At the r²SCAN level, LaCoSi2 [Cmcm, no. 63] shows a magnetic moment per atom of 0.18 μ_B/atom.
According to r²SCAN, Fe2CuAl3 [P4/mmm, no. 123] (remark: doubtful: the run may have ended in a false, metastable or unconverged electronic or spin state) has a magnetic moment per atom of 0.00 μ_B/atom.
At the r²SCAN level, Fe3GaSi2 [P6/mmm] shows a magnetic moment per atom of 0.00 μ_B/atom.
According to HSE, Cs2BaMnBr6 [P-3m1, no. 164] (keeping the Cs2SrMnBr6 lattice) has a magnetic moment per atom of 0.50 μ_B/atom.
At the r²SCAN+rVV10 level, Cu2MnSiSe4 [I-42m] shows a magnetic moment per atom of 0.62 μ_B/atom.
According to optB86b-vdW+U, SrEuCu2As2 [P-3m1, no. 164] (keeping the SrCaCu2As2 lattice) has a magnetic moment per atom of 1.17 μ_B/atom.
At the HISS level, Mn2Co3Al [Cmmm, no. 65] (remark: doubtful: the cell isn't fully relaxed) shows a magnetic moment per atom of 2.29 μ_B/atom.
At the r²SCAN level, LaBiRuAlO6 [R3] (at 3 GPa) shows a magnetic moment per atom of 0.10 μ_B/atom.
At the GGA-PBEsol level, CoPt [P4/nmm, no. 129] shows a magnetic moment per atom of 1.03 μ_B/atom. In experiments on CoPt (CuAu type, P4/mmm), the saturation moment per atom is 1 μB (0 K, ordered state).
At the r²SCAN level, MnSeF [P3m1, no. 156] (+1.5% shear deformation between [11-20] and [1-100]) shows a magnetic moment per atom of 1.33 μ_B/atom.
According to rev-vdW-DF2, La2Rh4FeNiB2 [I4/mmm] has a magnetic moment per atom of 0.16 μ_B/atom.
At the GGA-PBEsol level, NiCoSe2 [R-3m, no. 166] shows a magnetic moment per atom of 0.12 μ_B/atom.
At the r²SCAN level, LaOsH6 [R-3m, no. 166] shows a magnetic moment per atom of 0.12 μ_B/atom.
At the r²SCAN level, TiCo3B [Pm-3m, no. 221] (keeping the ZrCo3B lattice) (remark: doubtful) shows a magnetic moment per atom of 0.60 μ_B/atom.
At the PBEsol+U level, Cs3CuF6 [P-1, no. 2] (pressurized to 6 GPa) shows a magnetic moment per atom of 0.20 μ_B/atom.
According to OFR2, ErCu4Zn [F-43m, no. 216] has a magnetic moment per atom of 0.45 μ_B/atom.